near-interface N_Si–H complex in SiO2/Si(001) model 2, 0.8 angstroms inside the SiO2 (amorphous) from interface 1 by hybrid DFT (HSE06) (remark: one site in one model; includes a wider rearrangement of the stack; its depth differs with its charge; not checked against measurements) => binding energy (positive if bound) relative to interstitial H 7.0 Å into the Si (Fermi level at the CBM of Si) 3.02 eV